Simulation summary

Crystal	Symmetry	System	Functional	Remark	Result
wurtzite indium arsenide	P6_3mc	ε_biax = -0.5% in the (11-20) plane	DFT (LDA)	-	energy relative to the unstrained cell 0.450 meV/atom; mean in-plane stress, positive in tension -0.535 GPa
potassium lithium telluride KLiTe	P4/nmm	under biaxial strain of +3% in the (001) plane, other dimensions fixed	DFT (LDA)	-	energy relative to the unstrained cell 7.143 meV/atom; mean in-plane stress, positive in tension 1.511 GPa
Ta3N5	Imm2	+3% biaxial strain in the (001) plane	DFT-r2SCAN	doubtful	energy relative to the unstrained cell 32.87 meV/atom
GeSe	-	sheet, +2.4% uniaxial strain along a shortest lattice vector, other dimensions held	SevenNet-0 (machine-learned potential)	-	energy relative to the unstrained cell 2.546 meV/atom; uniaxial stress, positive in tension 0.795 N/m
demicheleite-(Cl) (BiSCl)	Pnma	+3% uniaxial strain along [001]	optB88-vdW	-	energy relative to the unstrained cell 0.686 meV/atom; uniaxial stress, positive in tension 0.252 GPa
Li2RhGa	F-43m	+1.5% biaxial strain in the (001) plane	PET-OMat-S (machine-learned potential)	-	energy relative to the unstrained cell 1.529 meV/atom; mean in-plane stress, positive in tension 1.234 GPa
rutile manganese(II) fluoride	-	ε_biax = +2.4% in the (001) plane	MACE-MPA-0 (machine-learned potential)	not the ground state	energy relative to the unstrained cell 5.148 meV/atom; mean in-plane stress, positive in tension 2.451 GPa
SiSn	P6_3mc	[1-100] axis strained uniaxially by +2%	GFN1-xTB (tight binding)	-	energy relative to the unstrained cell 2.027 meV/atom; uniaxial stress, positive in tension 1.232 GPa
rhombohedral perovskite lanthanum aluminate	-	ε_biax = +2% in the (0001) plane	PET-MAD-S 1.6 (machine-learned potential)	-	energy relative to the unstrained cell 10.92 meV/atom; mean in-plane stress, positive in tension 7.822 GPa
copper tungstate (CuWO4)	P-1	ε_biax = -1.5% in the (010) plane	CHGNet 0.3.0+D3(BJ) (machine-learned potential)	-	energy relative to the unstrained cell 2.002 meV/atom; mean in-plane stress, positive in tension -2.096 GPa
Sr2ZrRuO6	C2/m	+3% uniaxial strain along [100]	MACE-MPA-0 (machine-learned potential)	-	energy relative to the unstrained cell 6.037 meV/atom; uniaxial stress, positive in tension 4.827 GPa
mercury zinc selenide HgZnSe2	P3m1	ε_biax = +1% in the (0001) plane	PET-MAD-S 1.6 (machine-learned potential)	-	energy relative to the unstrained cell 1.465 meV/atom; mean in-plane stress, positive in tension 0.891 GPa